First-principles data

Calculations on a (001)-oriented B20 CrGe surface [P2₁3] (9.4-Å-thick slab) with r²SCAN (remark: doubtful) yield a workfunction of 4.3 eV.

Calculations on a slab model of the (111) surface of YbIn₃ (thickness t ≈ 8 Å) with LDA+SOC yield a workfunction of 4.0 eV.

Calculations on a (101̄0)-oriented AgBr₃ surface [R3̄m] (12.1-Å-thick slab) with GGA-PBEsol (remark: doubtful) yield a workfunction of 6.1 eV.

With HISS, we obtain for a slab model of the (100) surface of YMnSiN (slab thickness of about 7 Å, indexed in the ordered cell, Mn atoms nearest the surface replaced with Co) (remark: doubtful: this k-mesh is coarse for a metal) a workfunction of 3.3 eV.

Calculations on a (001)-oriented ScAu₈Ga₂ surface [C2/m] (19.4-Å-thick slab) with r²SCAN yield a workfunction of 4.4 eV.

Calculations on a (010)-oriented Ca₃Ni₂Sn₄ surface [C2/m] (6.8-Å-thick slab) with GGA-PBEsol yield a workfunction of 3.8 eV.

With vdW-DF2, we obtain for a slab model of the (100) surface of Sc₂Ni₂In (slab thickness of about 7 Å, indexed in the ordered cell, Ni atoms nearest the surface replaced with Fe) a workfunction of 3.1 eV.

Calculations on a neutral Sb vacancy (site 5 of 6) in a sheet of Sb₆S₄Se₂Te₃ (supercell of 30 atoms) with r²SCAN (remark: doubtful) yield a workfunction of 4.6 eV.

Calculations on a (100)-oriented LaNiGe₃ surface [I4mm] (8.7-Å-thick slab) with HSE yield a workfunction of 3.7 eV.

Calculations on a (100)-oriented TiNb₄ surface [C2/m] (6.7-Å-thick slab) with SG4 yield a workfunction of 3.6 eV.

Calculations on a (100)-oriented GdCuGa₃ surface [I4mm] (8.2-Å-thick slab) with HSE12 yield a workfunction of 4.2 eV.

Calculations on a (010) film of Cu3GeO4 (about 11 Å thick (on the ordered crystal's own axes), with S for the outermost O) with HSE (remark: doubtful) yield a workfunction of 5.7 eV.

With r²SCAN, we obtain for a (110)-oriented MnFe₂PtNi₂ surface [P4mm] (7.4-Å-thick slab) (remark: not the ground state) a workfunction of 4.6 eV.

Calculations on a (100)-oriented NbMoN surface [P4/nmm] (10.8-Å-thick slab) with HISS yield a workfunction of 3.7 eV.

Calculations on a slab model of the (010) surface of VCr (≈10-Å-thick layer, film plane {110} in the underlying cubic frame) with vdW-DF3-opt2 yield a workfunction of 5.1 eV.

With r2SCAN+D3(BJ)-ATM, we obtain for a (110)-oriented Zr₂O surface [Pnnm] (11.4-Å-thick slab) a workfunction of 3.3 eV.